Ba4SrAu (P21/m) by r²SCAN -> lattice parameter a 7.111 Å, cell parameter along the b axis 8.751 Å, c lattice constant 10.66 Å, theoretical density 4.255 g/cm3, average distance from each atom to its closest neighbor 3.446 Å, β (conventional cell) 101.1 deg
Ni5Ga3 (Cmmm) by HSE06 -> density of electronic states g(E) within roughly 0.4 eV on either side of the Fermi level 0.312 states/eV per atom
MnNiCu2 (I4/mmm), (100) surface, 5.3 Å film by LDA (remark: doubtful: it includes the strain energy of another functional's geometry) -> surface energy per unit area 2.4 J m-2
YbVO4 (ytterbium orthovanadate) (No. 141), (110) facet, 9.9 Å film by MS-PBEl (remark: doubtful: it includes the strain energy of another functional's geometry) -> surface energy per unit area 0.7 J m-2
Ga2NiCa (No. 63), (001) facet, 6.9 Å film by HSE06 (remark: doubtful) -> density of electronic states g(E) within roughly 0.2 eV on either side of the Fermi level 0.349 states/eV per atom
Zn2CdSe3 (No. 156), (11-20) facet, 6.1 Å film by PBE0@PBE -> IP 6.7 eV
Ni4CoFe5, thin (110)-oriented layer, about 8 Å thick ({310} on the underlying tetragonal axes), with Pd for the outermost Fe by HSE06 -> largest atomic spin magnetic moment 3.376 μ_B
Bi2In8Au (No. 12), (100) facet, 8.5 Å film by HSE06 -> density of electronic states g(E) within roughly 0.2 eV on either side of the Fermi level 0.445 states/eV per atom
GaTa4GeC2 (No. 187) by SevenNet-l3i5 (machine-learned potential) -> second-order elastic constant C44 91.15 GPa, ν (Hill average) 0.320, isotropic aggregate V_P 4.741 km/s, S-wave velocity of the polycrystalline material 2.439 km/s, Debye temperature (elastic) 334.0 K
HgCuAgSiS4 (No. 82) by PET-MAD-S 1.6 (machine-learned potential) -> cell volume per atom 21 A^3/atom
Ti6CO2 (No. 162), N-for-O substitution, 1 in 6 by SCAN+rVV10 (remark: doubtful: it includes the strain energy of another functional's geometry) -> substitutional energy 1.8 eV
tetragonal AlPt3 (No. 127), Li-for-Al substitution, 1 in 8 by SG4 (remark: doubtful: it includes the strain energy of another functional's geometry) -> substitutional energy 1.5 eV